Computed values

r2SCAN run on hafnium substituting for indium together with added hydrogen near the amorphous HfO2/amorphous In2O3 interface, distance from interface 1 into the amorphous In2O3: 3.0 Å (remark: one site in one model; a metastable level in HSE06; the glass itself may hold the carrier; includes a wider rearrangement of the stack; the same calculation in HSE06 missed its lab check) finished: transition level above valence band of amorphous In2O3 (+4/+3) = 0.87 eV